Calculated properties

- ring-opening step cyclo[C(C)CCC(C)CHCH]* -> CCCHCHC(C)CC* on the Ru(10$\bar{1}$5) surface: rev-vdW-DF2 (remark: not checked against measurements) reaction energy with each species adsorbed separately -0.56 eV